YPt2 (Fd-3m), (111) surface, ending in half a plane of Y over Pt and, on the other side, ending in half a plane of Y over 3 Pt | r2SCAN | mean surface excess energy per unit area: 1.64 J m⁻² | isotropic part of the mean tensile surface stress: 0.4 N/m
Ag2HgGeTe2Se2 (Fmm2), (010) facet, top layer HgGeSe2, then Te and, on the other side, top layer Te, then 2 Ag | r2SCAN+rVV10 | mean surface excess energy per unit area: 0.45 J m⁻² | isotropic part of the mean tensile surface stress: 0.9 N/m
C40 HfSn2, (10-10) facet, top layer Hf, then 2 Sn and, on the other side, top layer 2 Sn, then Sn | r2SCAN | mean surface excess energy per unit area: 1.20 J m⁻² | isotropic part of the mean tensile surface stress: 0.7 N/m
Mn3Co (Immm), (001) facet, top layer 2 Mn, then MnCo and, on the other side, top layer MnCo, then 2 Mn | r2SCAN | mean surface excess energy per unit area: 2.03 J m⁻² | isotropic part of the mean tensile surface stress: 0.6 N/m
SrPt2Sb2 (P4/nmm), (001) facet, top layer a half layer of Sr, then Sb and, on the other side, top layer a half layer of Sr, then Pt | r2SCAN | mean surface excess energy per unit area: 0.99 J m⁻² | isotropic part of the mean tensile surface stress: -0.5 N/m
Zr2Ru3Sb2 (R3m), (01-15) facet, top layer Zr, then Ru and Sb and, on the other side, top layer Sb, then Ru | r2SCAN | mean surface excess energy per unit area: 1.86 J m⁻² | isotropic part of the mean tensile surface stress: 1.8 N/m
SrMgGa3 (I-4m2), (101) facet, top layer Mg, then Ga and, on the other side, top layer Sr, then Ga | r2SCAN | mean surface excess energy per unit area: 0.95 J m⁻² | isotropic part of the mean tensile surface stress: 1.4 N/m
type-I clathrate Si (Pm-3n), (110) surface, ending in 2 Si over 2 Si, Si and Si and, on the other side, ending in Si over Si and 2 Si | r2SCAN | mean surface excess energy per unit area: 1.30 J m⁻² | energy of filled surface states above the top of the valence band: 0.72 eV | energy separation of unfilled surface states below the conduction-band bottom: 0.57 eV | isotropic part of the mean tensile surface stress: -0.2 N/m [expt.: Si (Fd-3m): surface energy = 1.81 J/m² (single crystal, (110) face, double cantilever beam)]